[r2SCAN+U and HSE06] MgNiFe4O8 in R3m: max. thickness-shear k² = 0.7 %, largest effective e31 of a substrate-clamped film = 0.32 C/m2, maximum energy harvesting figure of merit = 0.79 GPa
[r2SCAN+U and PBEsol+U] FeO6SbY in P312: max. thickness-shear k² = 1.6 %, largest effective e31 of a substrate-clamped film = 0.63 C/m2, maximum energy harvesting figure of merit = 2.4 GPa
[r2SCAN and HSE06] MnSe in P63mc: max. thickness-shear k² = 1.5 %, largest effective e31 of a substrate-clamped film = 0.22 C/m2, maximum energy harvesting figure of merit = 0.7 GPa
[DFT (r2SCAN)] Cu2Ga2SSe3 in C2: max. thickness-shear k² = 0.0 %, largest effective e31 of a substrate-clamped film = 0.05 C/m2, maximum energy harvesting figure of merit = 0 GPa
[r2SCAN+U and HSE06] BaCoO6Ru in P312: max. thickness-shear k² = 1.3 %, largest effective e31 of a substrate-clamped film = 0.43 C/m2, maximum energy harvesting figure of merit = 1.3 GPa
[DFT (r2SCAN)] La5O24Y11 in P1: max. thickness-shear k² = 0.1 %, largest effective e31 of a substrate-clamped film = 0.07 C/m2, maximum energy harvesting figure of merit = 0.04 GPa
[DFT (r2SCAN)] ordered Sc0.125Al0.875N in Cm: max. thickness-shear k² = 9.8 %, largest effective e31 of a substrate-clamped film = 1.29 C/m2, maximum energy harvesting figure of merit = 17.1 GPa
[r2SCAN+rVV10 and r2SCAN] ordered Hg0.5Zn0.5Te in Pmn2_1: max. thickness-shear k² = 0.5 %, largest effective e31 of a substrate-clamped film = 0.13 C/m2, maximum energy harvesting figure of merit = 0.13 GPa
[r2SCAN+rVV10 and r2SCAN] AgIn5S8 in P-42m: max. thickness-shear k² = 5.3 %, largest effective e31 of a substrate-clamped film = 0.34 C/m2, maximum energy harvesting figure of merit = 1.5 GPa
[r2SCAN+rVV10 and r2SCAN] ordered Hf0.5Ti0.5S3 in Pm: max. thickness-shear k² = 0.2 %, largest effective e31 of a substrate-clamped film = 0.05 C/m2, maximum energy harvesting figure of merit = 0.05 GPa
[r2SCAN+rVV10 and r2SCAN] BaCu2GeSe4 in P3_121: max. thickness-shear k² = 0.1 %, largest effective e31 of a substrate-clamped film = 0.07 C/m2, maximum energy harvesting figure of merit = 0.04 GPa
[DFT (r2SCAN)] BaSnN2 in I-42d: max. thickness-shear k² = 19.5 %, largest effective e31 of a substrate-clamped film = 2.11 C/m2, maximum energy harvesting figure of merit = 24.7 GPa
[r2SCAN+rVV10 and r2SCAN] AgBi5Se8 in F-43m: max. thickness-shear k² = 0.0 %, largest effective e31 of a substrate-clamped film = 0.02 C/m2, maximum energy harvesting figure of merit = 0 GPa
[DFT (r2SCAN)] Mg2O6TeZn in R3: max. thickness-shear k² = 9.3 %, largest effective e31 of a substrate-clamped film = 0.87 C/m2, maximum energy harvesting figure of merit = 8.6 GPa
[r2SCAN and HSE06] ClCuK4O15V5 in P4: max. thickness-shear k² = 3.7 %, largest effective e31 of a substrate-clamped film = 0.18 C/m2, maximum energy harvesting figure of merit = 0.55 GPa
[DFT (r2SCAN)] Hf2TiPt4Sb4 in I-42m: max. thickness-shear k² = 0.1 %, largest effective e31 of a substrate-clamped film = 0.09 C/m2, maximum energy harvesting figure of merit = 0.04 GPa